First-principles data

K$_2$CoF$_2$Br$_2$ (C2/m) by PBEsol+SOC → total magnetic moment per atom 0.4 μB/atom
Fe$_2$AlGa$_3$O$_8$ (R$\bar{3}$m) by r²SCAN (remark: not the ground state) → total magnetic moment per atom 0.6 μB/atom